formula	system	method	remark	result
glassy SiO2 of low density	one Cl2 molecule, in the ring of 10 Si and 10 O forming one cell's limiting constriction, whose centre lies 2.78 Å from the nearest atom of the undistorted network, shortest contact 2.86 Å for Cl···O	r²SCAN+rVV10	not checked against measurements; the glass is a bond-switching model	permeation activation energy E_P (maximum along the most favorable pathway through the glass, measured from the free gas) -0.08 eV; diffusion barrier (highest point on the lowest-barrier path through the glass, relative to the lowest-energy site) 0.43 eV; zero-point vibrational energy correction to the permeation barrier height 0.02 eV
low-k organosilicate glass (SiCOH) with a 1:1 CH3:Si ratio (Si22C22O33H66 supercell)	one HF molecule, at the bottleneck of one simulation cell, centered 1.89 Å from the nearest atom of the unperturbed glass, shortest guest–host contact H···H 2.02 Å	r²SCAN+rVV10	not checked against measurements; the glass is a bond-switching model; a lower path may be missing; the top is approximate, as no saddle converged	permeation activation energy E_P (maximum along the most favorable pathway through the glass, measured from the free gas) -0.19 eV; diffusion barrier (highest point on the lowest-barrier path through the glass, relative to the lowest-energy site) 0.38 eV; zero-point vibrational energy correction to the permeation barrier height 0.03 eV
amorphous phase of Si2N2O	one H2 molecule, single-cell bottleneck in a ring containing 7 silicon, 5 nitrogen and 2 oxygen atoms, center-to-nearest-atom distance 1.96 Å in the pristine glass, closest approach 1.99 Å between H and O	r²SCAN+rVV10	not checked against measurements; a learned potential made the glass	permeation activation energy E_P (maximum along the most favorable pathway through the glass, measured from the free gas) 1.17 eV; diffusion barrier (highest point on the lowest-barrier path through the glass, relative to the lowest-energy site) 1.14 eV; zero-point vibrational energy correction to the permeation barrier height 0.18 eV
amorphous phase of ZrO2	one Ne atom, bottleneck geometry for a single cell: centre to nearest atom of the empty glass 1.49 Å, shortest guest–glass separation Ne···O 2.19 Å	r²SCAN+rVV10	not checked against measurements; a learned potential made the glass; bonds of the glass change	permeation activation energy E_P (maximum along the most favorable pathway through the glass, measured from the free gas) 3.12 eV; diffusion barrier (highest point on the lowest-barrier path through the glass, relative to the lowest-energy site) 2.90 eV; zero-point vibrational energy correction to the permeation barrier height 0.04 eV
C96H54 model of a-C:H at 36 at% H	one HCl molecule, at the bottleneck of one simulation cell, centered 1.69 Å from the nearest atom of the unperturbed glass, shortest guest–host contact H···H 2.07 Å	r²SCAN+rVV10	not checked against measurements; the glass is a bond-switching model; for the intact gas, which may also react with the glass	permeation activation energy E_P (maximum along the most favorable pathway through the glass, measured from the free gas) 1.84 eV; diffusion barrier (highest point on the lowest-barrier path through the glass, relative to the lowest-energy site) 2.46 eV; zero-point vibrational energy correction to the permeation barrier height 0.07 eV
silicon oxycarbide (amorphous, 9 at% C, 0 at% H, model formula Si42C10O64)	one CO2 molecule, one cell's permeation bottleneck, inside a 6 Si/2 C/4 O ring, center 1.61 Å from the nearest original glass atom position, tightest contact 2.32 Å from O to O	r²SCAN+rVV10	not checked against measurements; the glass is a bond-switching model; for the intact gas, which may also react with the glass	permeation activation energy E_P (maximum along the most favorable pathway through the glass, measured from the free gas) 2.92 eV; diffusion barrier (highest point on the lowest-barrier path through the glass, relative to the lowest-energy site) 3.47 eV; zero-point vibrational energy correction to the permeation barrier height 0.06 eV
amorphous HfSiO4	one N2 molecule, at one cell's bottleneck, centred 1.55 Å from the nearest atom of the undisturbed glass, closest contact N to O 2.42 Å	r²SCAN on r²SCAN+rVV10 geometries	not checked against measurements; a learned potential made the glass; bonds of the glass change; what the saddle joins is unconfirmed; the top is approximate, as no saddle converged	permeation activation energy E_P (maximum along the most favorable pathway through the glass, measured from the free gas) 2.18 eV; diffusion barrier (highest point on the lowest-barrier path through the glass, relative to the lowest-energy site) 1.91 eV
amorphous phase of HfO2	one Ar atom, in the ring of 4 Hf and 4 O forming one cell's limiting constriction, whose centre lies 2.03 Å from the nearest atom of the undistorted network, shortest contact 2.41 Å for Ar···O	rev-vdW-DF2 on r²SCAN+rVV10 geometries	not checked against measurements; a learned potential made the glass; bonds of the glass change; a lower path may be missing	permeation activation energy E_P (maximum along the most favorable pathway through the glass, measured from the free gas) 4.27 eV; diffusion barrier (highest point on the lowest-barrier path through the glass, relative to the lowest-energy site) 2.68 eV
amorphous phase of TiO2	one Ar atom, in the ring of 5 Ti and 5 O forming one cell's limiting constriction, whose centre lies 1.36 Å from the nearest atom of the undistorted network, shortest contact 2.40 Å for Ar···O	rev-vdW-DF2 on r²SCAN+rVV10 geometries	not checked against measurements; a learned potential made the glass	permeation activation energy E_P (maximum along the most favorable pathway through the glass, measured from the free gas) 3.94 eV; diffusion barrier (highest point on the lowest-barrier path through the glass, relative to the lowest-energy site) 2.67 eV
carbon-doped oxide (SiCOH) with two CH3 for every three Si (amorphous Si27C18O45H54 model)	one Kr atom, bottleneck geometry for a single cell: centre to nearest atom of the empty glass 1.68 Å, shortest guest–glass separation Kr···H 2.74 Å	r²SCAN+rVV10	not checked against measurements; the glass is a bond-switching model	permeation activation energy E_P (maximum along the most favorable pathway through the glass, measured from the free gas) 0.35 eV; diffusion barrier (highest point on the lowest-barrier path through the glass, relative to the lowest-energy site) 0.62 eV; zero-point vibrational energy correction to the permeation barrier height 0.01 eV
Si32P4O74 model of phosphosilicate glass with one phosphorus atom per eight silicon atoms	one NH3 molecule, in the ring of 8 Si and 8 O forming one cell's limiting constriction, whose centre lies 1.89 Å from the nearest atom of the undistorted network, shortest contact 1.95 Å for H···O	r²SCAN on r²SCAN+rVV10 geometries	not checked against measurements; the glass is a bond-switching model; a lower path may be missing	permeation activation energy E_P (maximum along the most favorable pathway through the glass, measured from the free gas) 0.78 eV; diffusion barrier (highest point on the lowest-barrier path through the glass, relative to the lowest-energy site) 1.29 eV
amorphous SiBCN containing 8 atomic percent hydrogen (modeled as Si28B24N54C8H10)	one Ne atom, one cell's bottleneck, 7 Si/2 B/9 N ring, center 1.73 Å from nearest pristine-glass atom, min. contact 1.84 Å (Ne–H)	r²SCAN on r²SCAN+rVV10 geometries	not checked against measurements; the glass is a bond-switching model; the top is approximate, as no saddle converged	permeation activation energy E_P (maximum along the most favorable pathway through the glass, measured from the free gas) 0.20 eV; diffusion barrier (highest point on the lowest-barrier path through the glass, relative to the lowest-energy site) 0.27 eV
borophosphosilicate glass (BPSG) with 3 B and 2 P atoms per 14 Si atoms (Si28B6P4O75 cell)	one N2 molecule	r²SCAN on r²SCAN+rVV10 geometries	not checked against measurements; the glass is a bond-switching model	median permeation barrier over 5 cells (highest point on the lowest-barrier path through the glass, relative to the free gas) 1.19 eV; median diffusion activation energy E_D (5 cells, maximum along the most favourable pathway through the glass, measured from the most stable site) 1.19 eV
non-crystalline SiCN hydrogenated to 39 at.% H (cell formula Si36N22C28H54)	one Ar atom, bottleneck geometry for a single cell: centre to nearest atom of the empty glass 2.05 Å, shortest guest–glass separation Ar···H 2.21 Å	r²SCAN on r²SCAN+rVV10 geometries	not checked against measurements; the glass is a bond-switching model	permeation activation energy E_P (maximum along the most favorable pathway through the glass, measured from the free gas) 0.81 eV; diffusion barrier (highest point on the lowest-barrier path through the glass, relative to the lowest-energy site) 0.76 eV
fluorosilicate glass (SiOF) with 7 atomic percent fluorine (model composition Si36F8O68)	one Kr atom, passing through the bottleneck of one cell (ring of 11 Si and 11 O), centred 1.65 Å from the nearest atom of the undeformed glass, tightest contact Kr to F at 2.71 Å	rev-vdW-DF2 on r²SCAN+rVV10 geometries	not checked against measurements; the glass is a bond-switching model	permeation activation energy E_P (maximum along the most favorable pathway through the glass, measured from the free gas) 1.42 eV; diffusion barrier (highest point on the lowest-barrier path through the glass, relative to the lowest-energy site) 1.67 eV
amorphous SiOCN containing 11 atomic percent hydrogen (modeled as Si40O40N18C10H14)	one H2O molecule, at the diffusion bottleneck of one supercell, ring containing 8 Si, 1 C, 2 N and 5 O, centred 2.09 Å from the nearest atom of the undistorted network, closest approach H···O 1.72 Å	rev-vdW-DF2 on r²SCAN+rVV10 geometries	not checked against measurements; the glass is a bond-switching model; for the intact gas, which may also react with the glass	permeation activation energy E_P (maximum along the most favorable pathway through the glass, measured from the free gas) -0.08 eV; diffusion barrier (highest point on the lowest-barrier path through the glass, relative to the lowest-energy site) 0.59 eV